tetragonal Br1 P1 Sc2 (space group P4/mmm, no. 123) / rSCAN / calculated electronic band gap 0.00 eV